Computed values

[r2SCAN+D3(BJ)] 2H-NbSe₂, freestanding sheet, layer count 2: mean density of states in a window of roughly ±0.2 eV centred on EF = 0.897 states/eV per atom